DFT results

WC gives Mg2SSe (P4/mmm) (-0.75% uniaxial strain along [110]) a hole mass (harmonic mean over directions) of 0.410 m_e.
MACE-MPA-0 (machine-learned potential) predicts that Heusler TaRu2Al (Fm-3m) has a bulk modulus of 295 GPa.
PBE predicts that Ga4Au3Ba (P4/mmm) has a calculated band gap of 0.0 eV.
PET-MAD-S 1.6 (machine-learned potential) predicts that Tl3SbTe3 (R3m) (shear strain of +4.5% between the [1-100] and [0001] directions) has an energy relative to the unstrained cell of 1.131 meV/atom and a shear stress of 0.211 GPa.